Within r2SCAN+rVV10, Rh adatom on a free-standing 1H-MoS2 monolayer containing a single top-layer S vacancy (where it lands from below) is found to have a Bader charge of Rh of 0.30 e, a Hirshfeld moment of Rh of 0.73 μB, a net spin moment of 1 μB, a shortest Rh-S distance of 2.24 Å and a shortest Rh-Mo distance of 2.70 Å.
Within r2SCAN on r2SCAN+rVV10 geometries, a surface Rh atom (bonded to 9 Rh, and to Ru of the adsorbate; level with the adsorbate-free surface's top heavy atom; one of 2 alike) beside intact adsorbed Ru(EtCp)2 on bare Rh(111) surface (coverage 1.01 per nm²) (remark: partly dissociated, with a bond stretched by over 18%) is found to have a Bader charge of Rh (ground state) of -0.07 e, a Bader charge of Rh (with the core hole, counting its charge) of -0.18 e and a range of the initial-state Rh 3d5/2 shifts over the like atoms (highest less lowest) of 0.08 eV.
Within r2SCAN+rVV10, one Rh atom on free-standing monolayer graphene with a single-hexagon pore of six missing atoms (where it lands) is found to have a Bader charge of Rh of 0.60 e and a shortest Rh-C distance of 1.90 Å.
Within r2SCAN meta-GGA, amorphous Ti47N33O20 with one added Rh atom (relaxed from the largest voids, mean over sites) (remark: a learned potential made the glass) is found to have a Bader charge of Rh (at the easiest hop's saddle) of -0.28 e, a Bader volume of Rh (at the easiest hop's saddle) of 19.0 Å³, a magnetic moment of Rh (at the easiest hop's saddle) of 0.0 μB and a distance from Rh to its nearest atom (at the easiest hop's saddle) of 2.05 Å.
Within r2SCAN meta-GGA, Rh at an Ru site in a-Ru50Ta50 (mean over sites) (remark: a learned potential made the glass) is found to have a Bader charge of Rh of -0.99 e, a Bader volume of Rh of 16.8 Å³, a magnetic moment of Rh of 0.0 μB and a distance from Rh to its nearest atom of 2.54 Å.